Simulation summary

- clean Ru(0001) surface, surface Ru atom (bonded to 9 Ru, and to O of the adsorbate; level with the adsorbate-free surface's top heavy atom; one of 2 alike) beside intact adsorbed acetylacetone (enol), surface coverage 0.99 nm⁻²: r²SCAN on r²SCAN+rVV10 geometries ground-state partial charge on Ru from Bader analysis 0.14 e, final-state Bader charge of Ru, including the core-hole charge -0.15 e, range of initial-state Ru 3d5/2 core-level shifts among like atoms (max − min) 0.06 eV